DFT results

crystal & system & functional & greatest force pulling the SiF3 back [eV/Å] & rise of the SiF3 at the greatest force [Å] & angle of its flight from the normal (as the SiF3 comes clear) [degrees] & kinetic energy of its lateral motion (as the SiF3 comes clear) [eV] & kinetic energy of its rotation and vibration (as the SiF3 comes clear) [eV] & kinetic energy of the slab (as the SiF3 comes clear) [eV] \\
\hline
Si(110), with one H on each top Si atom, then modified (added HF: 3.2 per nm²) & recoil ejection of SiF3 from the surface, kick along the outward normal to the group SiF3 as a whole, which has 1 Si-Si bond to the surface and whose Si lies 0.97 Å below the highest atom, 1.25 nm² cell at 0 K, one trajectory after a recoil of 5.712 eV & r2SCAN molecular dynamics & 2.28 & 0.91 & 19 & 0.09 & 0.13 & 0.45 \\